Calculated properties

ωB97M-V//PBE0-D3(BJ) gives the gas-phase reaction Pt(PF3)4 → Pt(PF3)3 + PF3 (remark: not checked against measurements) a Gibbs energy of reaction at 500 K and 1 bar of 10 kJ/mol and a Gibbs energy of reaction at 700 K and 1 bar of -33 kJ/mol.